DFT results

We ran RPBE on tin interfacial diffusion at the coincidence-lattice interface of Rh(111) against O-terminated SiO2 α-quartz (0001) (13:4 coincidence cell, rotation angle 13.9°, SiO2 strained by -1.5% and -1.5%) (remark: the same calculation in r2SCAN missed its lab check; an idealized interface; metastable, as the host can rebuild around the defect) and found that its energy of the Sn interstitial/interstitialcy relative to the lowest-energy Sn configuration there is 0.87 eV.